When Tb4CoCd (space group F-43m) is calculated with DFT (r2SCAN), the modulus of rigidity is 26.7 GPa, the elastic modulus is 69.9 GPa, the Poisson ratio is 0.31, the ρ is 8.92 g/cm³, the bulk modulus (K) is 60.0 GPa and the AU is 0.05.
We ran DFT (r2SCAN) on Al2 Mg1 Mn1 Rh2 Ti2 (space group P4̄m2) and found that its modulus of rigidity is 64.4 GPa, its elastic modulus is 168 GPa, its Poisson ratio is 0.30, its ρ is 6.10 g/cm³, its bulk modulus (K) is 142 GPa and its AU is 2.2.
We ran r2SCAN+U on Cr3 Mn3 O16 Sn2 (space group Cm) and found that its modulus of rigidity is 67.1 GPa, its elastic modulus is 174 GPa, its Poisson ratio is 0.30, its ρ is 5.06 g/cm³, its bulk modulus (K) is 140 GPa and its AU is 0.36.
When Ba1 La2 Mn1 S5 (space group I4/mcm) is calculated with DFT (r2SCAN), the modulus of rigidity is 31.7 GPa, the elastic modulus is 80.8 GPa, the Poisson ratio is 0.27, the ρ is 4.71 g/cm³, the bulk modulus (K) is 59.2 GPa and the AU is 0.05.
When Sc3MgO (space group Pm) is calculated with DFT (r2SCAN), the modulus of rigidity is 33.8 GPa, the elastic modulus is 86.0 GPa, the Poisson ratio is 0.27, the ρ is 2.92 g/cm³, the bulk modulus (K) is 62.0 GPa and the AU is 0.99.
We ran r2SCAN+rVV10 on MgHPO3·6H2O (space group R3) and found that its modulus of rigidity is 13.1 GPa, its elastic modulus is 35.4 GPa, its Poisson ratio is 0.35, its ρ is 1.77 g/cm³, its bulk modulus (K) is 36.4 GPa and its AU is 0.81.
We ran DFT (r2SCAN) on Mo2RhIr (space group Pmm2) and found that its modulus of rigidity is 161 GPa, its elastic modulus is 412 GPa, its Poisson ratio is 0.28, its ρ is 13.8 g/cm³, its bulk modulus (K) is 309 GPa and its AU is 0.17.
We ran DFT (r2SCAN) on Rh1 Sc1 Zn1 Zr1 (space group P4mm) and found that its modulus of rigidity is 38.1 GPa, its elastic modulus is 103 GPa, its Poisson ratio is 0.36, its ρ is 7.12 g/cm³, its bulk modulus (K) is 120 GPa and its AU is 2.1.